Computed values

reaction of adsorbed TiI₄ with adsorbed Si to form adsorbed TiI₃ and adsorbed SiI on Si/Ti-terminated Ti₅Si₃(0001)
functional: rev-vdW-DF2
remark: this method missed its lab check; the program warned about an electronic state; only an estimate, as no saddle converged
ΔE‡ from the separately adsorbed reactants: 0.57 eV

the aqueous cleavage of the Si-Br bond of Si(SiH3)3-Br (a cluster model of silicon after a halogen's etch) by water, 1 further explicit water, in pure water, associative path
functional: r2SCAN-D4/SMD//B3LYP-D4
remark: this method missed its lab check; rough, as its top isn't a saddle
Gibbs energy of activation at 25 °C taken as the largest increase from the reactants or any preceding minimum: 64.3 kJ/mol
log10 of the per-bond transition state theory rate in s⁻¹ at 25 °C in pure H2O: 1.5

(101)-oriented alpha-cristobalite SiO₂ with 4.9 Q3 Si-OH surface sites per nm², band of the symmetric N-C stretch of CH2 bonded to C and N (mixed with the rock of CH3 bonded to C; C-C stretch of CH3 bonded to C; one mode per cell) at the reacting site after the step O-H* + Hf(NEt2)4 → O-Hf(NEt2)3* + HNEt2, cell covering 1.6 square nanometres
functional: r2SCAN+rVV10
remark: the product may have lower forms
average length of the bonds undergoing the stretching vibration: 1.477 angstrom
Cartesian harmonic force constant k coupling the two atoms along their bond: 16.2 eV/Å²
weight of the assigned motion in the band: 29 %

structurally distorted (100)-oriented cubic TaN with a bare surface, N atom (bonded to 2 C and Ta, and to Ta of the surface; N-C 1.47 Å, N-Ta 2.27 Å, N-surface Ta 2.33 Å) of intact adsorbed Ta(NMe2)5, surface coverage 0.65 nm⁻²
functional: r2SCAN ΔSCF on r2SCAN+rVV10 geometries
remark: not checked against measurements; the thin slab distorts; the surface is metastable, as it has a lower form; partly dissociated, with a bond stretched by over 18%; the slab is probably too thin, so it may be 0.4 eV off
core-level N 1s binding-energy shift (relative to N bonded to 2 C and Ta in gaseous Ta(NMe2)5, a mean over 5 such atoms, after adding the adsorbate-free surface's work function): -0.31 eV
initial-state part of the N 1s shift (relative to N bonded to 2 C and Ta in gaseous Ta(NMe2)5, a mean over 5 such atoms, after adding the adsorbate-free surface's work function): 1.58 eV
final-state (screening) part of the N 1s shift (relative to N bonded to 2 C and Ta in gaseous Ta(NMe2)5, a mean over 5 such atoms, after adding the adsorbate-free surface's work function): -1.89 eV

bare (110)-oriented RuAl surface, ordered monolayer of the thiol C18H38S (R-SH → RS* + ½ H2, R = octadecyl), 3.19 molecules/nm², 2 per cell
functional: r2SCAN+rVV10 on rev-vdW-DF2 geometries
remark: this kind of calculation missed its lab check; r2SCAN+rVV10's magnetism here may be an artefact; such changes were mostly too negative
work function shift ΔΦ on coating: -1.06 eV

first transition state in the aqueous cleavage of the Zr-O bond of Zr(OH)3-OZr(OH)3 (a cluster model of ZrO2) by NH2OH (by its O), 3 further explicit waters, etchant at 1 mol/L, a path on which the metal first binds the new group; at this point: Zr-O forms and H transfer
functional: ωB97M-V/SMD//B3LYP-D4
Wiberg bond order (WBO) of the zirconium–oxygen bond to the leaving group: 0.51
IAO charge on the central Zr atom: 1.77 e
IAO charge on the leaving O: -0.83 e
WBI(Zr–O, forming): 0.07

ruthenium metal (Ru) (P6₃/mmc, no. 194), ordered alloy with Sb substituting for 1 of 16 Ru atoms, cell formula Ru₁₅Sb, SG P6̄m2, charge 0
functional: DFT (r2SCAN)
lattice constant a_avg expressed for the parent unit cell: 2.725 angstrom
mean c lattice constant per host cell: 4.314 angstrom

indium gallium oxide (amorphous, 2 In per 1 Ga), O atom (of a hydroxyl; neighbours Ga at 1.92 Å (which has 4 O), Ga at 2.17 Å (5 O), In at 2.37 Å (6 O); H at 0.994 Å; 0.99 Å from the defect) at interstitial H (charge +1; as a hydroxyl; nearest metals Ga at 2.2 Å, Ga at 2.5 Å, In at 2.7 Å, In at 2.8 Å and Ga at 2.8 Å), broadened by 1 eV, energy scale aligned to the experimental peak of ZnO
functional: LAK with a full core hole on r2SCAN geometries
remark: not checked against measurements; a learned potential made the glass
σ_peak (O K-edge absorption, 1st of 2 peaks): 1.35 Mb
X-ray absorption cross-section σ at the 2nd of 2 O K-edge peaks: 1.33 Mb

AlN (0001) face with adsorbed fluorine (F/top-layer Al atomic ratio = 0.75), surface Al atom (bonded to F and 3 N; 1.7 Å below the adsorbate-free surface's top heavy atom) beside intact adsorbed AlMe2Cl, surface coverage 1.00 nm⁻²
functional: PBEsol ΔSCF on r2SCAN+rVV10 geometries
remark: its lab check passed, but had no case like this; the slab has an unscreened polarization field; the slab's own field lowers the top's lines by roughly 0.55 eV against the substrate's; its calibration, in a metal, may not carry over; at best metastable, as a reacted form is lower; a bond of the surface opens
Al 2p3/2 binding energy (referenced to the vacuum level of the adsorbate-free surface, calibrated to one measured line): 79.64 eV

low-density amorphous InGaZnO₄ (5.53 g/cm³), In atom (bonded to 4 O; to 6 O without the defect; 2.31 Å from the defect) at an O vacancy with one H 3.2 Å away (charge -1; as H on metal; the missing O was bonded to 3 In and 1 Ga; the metals nearest to the vacant site are Zn at 1.4 Å, In at 1.8 Å, In at 2.3 Å, Ga at 3.0 Å and Ga at 3.5 Å)
functional: DFT (r2SCAN)
remark: not checked against measurements; a learned potential made the glass; metals trap two of the electrons, and in HSE06 such forms are almost never as stable as charge +1; includes a lasting rearrangement of the glass; without the cell's charged background, about 0.2 eV higher per unit of positive charge; with the core hole its sign may differ
initial-state In 1s core-level binding energy shift relative to the In average in the defect-free film: 0.50 eV
initial-state In 1s core-level binding energy shift relative to the same atom in the defect-free structure: 0.53 eV

titanium disilicide (TiSi₂) (Cmcm, no. 63), interstitial P (Pᵢ), most stable site, P takes a site of Si and pushes that atom out, P next to 2 Si and 6 Ti, host Si displaced off the lattice sites
functional: DFT (r2SCAN)
QTAIM atomic charge q(P): -1.42 e
QTAIM atomic basin volume of P: 19.0 Å³

B-Lu co-doped h-BN-like AlN (16.7% B, 16.7% Lu of cation sites), constrained to be planar, relaxed lattice parameters and positions (zero stress), one Al₃₂B₈Lu₈N₄₈ SQS, no configurational averaging
functional: r2SCAN+rVV10
remark: not checked against measurements
cell length a: 3.265 angstrom
lattice constant c: 4.637 angstrom